First-principles data

formula  case  functional  d_min(Pt-Pt) in the cluster [angstrom]  nearest-neighbour distance to surface Cu [angstrom]  net Bader charge of the cluster [e]  net Hirshfeld spin moment of the cluster [μB]  adhesion energy relative to the free cluster frozen in its supported geometry (positive = bound) [eV]
5-atom platinum cluster on the (111) surface of copper  most favorable stacked or standing-up configuration  r2SCAN+rVV10  2.62  2.45  -1.13  0.0  10.48